Simulation summary

With DFT-PBEsol, we obtain for HgPbS2 (P4/mmm) (remark: doubtful) an energy of mixing from PbS and HgS in the Fm-3m structure of 32.70 meV/atom.